harmonic transition-state theory on RPBE//rev-vdW-DF2 predicts that the reaction of adsorbed WOF4 with adsorbed H to form adsorbed WOF3 and adsorbed HF on the Si-terminated (112) surface of WSi2 in the tetragonal structure has a log10(k_f/s⁻¹) at 200 °C, per site at unit coverages of -5.2, a log10(k_f/s⁻¹) at 300 °C, per site at unit coverages of -2.0, a log10(k_f/s⁻¹) at 400 °C, per site at unit coverages of 0.2 and a log10 of the reverse rate coefficient in s⁻¹ per surface site at 300 °C, for unit coverages of the reacting species of -0.8. r2SCAN on r2SCAN+rVV10 geometries predicts that a surface Al atom (bonded to 3 O, and to O of the adsorbate; 0.3 Å above the adsorbate-free surface's top heavy atom) beside intact adsorbed acetylacetone (enol) on bare, unpassivated (0001) surface of the α polymorph of Al2O3 (adsorbed at a surface density of 0.73 × 10¹⁴ per cm²) (remark: at best metastable, as a reacted form is lower) has a ground-state Bader charge of Al of 2.48 e and a Bader charge of Al with the core hole (hole charge included) of 2.96 e. PBE0-D3(BJ) gives gaseous Co(acac)(C2H4)2 (acac: acetylacetonato) (remark: a ground state's spin is unsure) an E_S − E_T of 48.8 kJ/mol. HSE06 gives orthorhombic Y3Rh3Ga8 (Immm) (r2SCAN-relaxed structure, a < b < c) a G/A (ballistic) across (111) of 0.397 ×10¹⁵ S/m². r2SCAN+rVV10 gives Ru(0001) with Cr in a quarter of its top layer (remark: the added element's arrangement is assumed) an E_vac − E_F of 4.97 eV. r²SCAN gives the P63mc phase of ZnO incorporating 2.6×10²¹ B atoms per cm³ in place of 6.25% of its Zn atoms (periodically doped with neutral impurities, r2SCAN cell parameters from before doping, excluding SOC) (remark: not checked against measurements; the Fermi level is uncertain) an E_F relative to the CB edge of 1.582 eV. LC-ωPBE-D3(BJ)/SMD//B3LYP-D4 gives hydrolytic Si–N scission by the acid H3O⁺(aq) in a Si(NHSiH3)2(NH2)-NHSiH3 cluster representing silicon nitride (3 added explicit waters, c(etchant) = 1 mol/L, along the associative path) (remark: this method missed its lab check) a Gibbs free energy change from the separated reactants to the product complex at 25 °C of -55.8 kJ/mol. r2SCAN ΔSCF on r2SCAN+rVV10 geometries predicts that an In atom (bonded to 3 C and N) of gaseous (3-dimethylaminopropyl)dimethylindium (InMe2(dmp)) (isolated molecule) (remark: its lab check passed, but lacked some of these elements; its calibration, in a metal, may not carry over) has an In 3d5/2 CEBE (vs. vacuum, calibrated to one measured line) of 449.16 eV.